First-principles data

r2SCAN meta-GGA run on Fe7NiRh (No. 146) finished: magnetic moment per atom = 2.4 Bohr magnetons per atom
GW (G0W0 from r²SCAN) run on Cd3SeO6 (No. 146), start: r²SCAN finished: theoretical band gap = 2.0 eV
r2SCAN meta-GGA run on KNp2Se6 (No. 71) finished: ΔHf = -1.4 eV/atom
r2SCAN meta-GGA run on CeOF2 (Pnma) finished: K0 = 62 GPa
r²SCAN+rVV10 run on Ni(NH3)2Br2 (No. 44) finished: volume per atom = 13 Å³/atom
r2SCAN meta-GGA run on SrNi3Ir2Sb3 (No. 63) finished: ρ_calc = 9.87 g/cc, cohesive energy Ec = 4.49 eV/atom, DOS at EF = 0.48 per eV per atom
r2SCAN meta-GGA run on CdSi2As2 (No. 141) finished: volume per atom = 23 Å³/atom
HSE06 hybrid DFT run on HgSe (No. 63) finished: theoretical band gap = 1.9 eV; vs measured: HgSe (F-43m): band gap 0.0 eV (zero-gap material)
DFT (PBE) run on KNpO3 (No. 221) finished: magnetic moment per atom = 0.4 Bohr magnetons per atom
r2SCAN meta-GGA run on MnSbTe (No. 198) finished: volume per atom = 26 Å³/atom
r2SCAN meta-GGA run on TaV3Ru2B4 (No. 38), nonmagnetic calculation finished: ΔHf = -0.7 eV/atom
r2SCAN meta-GGA run on Ca12Mg2Cu5 (Imm2) finished: volume per atom = 31 Å³/atom